DFT results

We ran DFT-r2SCAN on W2Ta2Ba5O13 (space group Cmcm, #63) and found that its largest atomic moment is 1.08 μB and its magnetisation is 0.00 T.
We ran r2SCAN+U on 6H-MnSrO3 (space group P63/mmc, #194) and found that its largest atomic moment is 2.51 μB, its magnetisation is 0.00 T and its lead of parallel spins over the best other order is -66 meV per magnetic atom. Experimentally, MnSrO3 (cubic perovskite, Pm-3m) has an ordered moment of 2.6 μB (for Mn).